Task: estimate the GAM result for SrO2 [Cmcm] (-2% uniaxial strain along [100]).
Answer: lowest optical phonon at the zone centre (negative if imaginary) 73.93 cm⁻¹, mean electronic relative permittivity 2.783 and long-wavelength refractive index (mean over directions) 1.668

Q: What does PBEsol give for Sn2PdCo [P-3m1] (remark: without LO-TO splitting)?
A: The highest zone-center phonon is 236 cm-1.

Task: estimate the MS0 result for CuIrTi4 [P4/mmm].
Answer: density of states within about 0.2 eV of the Fermi level 0.502 states/eV per atom

Q: What does BEEF-vdW give for CdK2SiTe4 [I-42m] (remark: without LO-TO splitting)?
A: The highest zone-center phonon is 325 cm-1.

Task: estimate the SOGGA result for SrLaO4 [Cm] (+1.5% biaxial strain in the (100) plane) (remark: doubtful: the average over energy may be far from the value at the Fermi level itself, and can even change the other way).
Answer: density of states within about 0.2 eV of the Fermi level 1.104 states/eV per atom

Task: estimate the r2SCAN result for HfS [P63/mmc].
Answer: volume 16.8 Å³/atom

Task: estimate the r2SCAN result for PbCuAg2Te4 [I-42m].
Answer: density 6.527 g/cm³, mean distance to the nearest neighbour 2.652 Å, lattice constant a 6.256 Å, lattice constant c 12.96 Å and mean distance from the Cu site to its 4 nearest neighbours 2.556 Å

Task: estimate the MACE-MPA-0 (machine-learned potential) result for Al4Co2Fe [I4/mmm].
Answer: bulk modulus 150 GPa